Computed values

tetragonal V-Ni compound V2Ni3 (I4/mmm, no. 139)
functional: PET-OMat-S (machine-learned potential)
elastic stiffness coefficient c44: 121.8 GPa
isotropic Poisson ratio (VRH): 0.320
longitudinal sound speed in the polycrystalline material: 6.140 km s⁻¹
transverse elastic wave velocity in the polycrystal: 3.158 km s⁻¹
θ_D^el: 464.9 K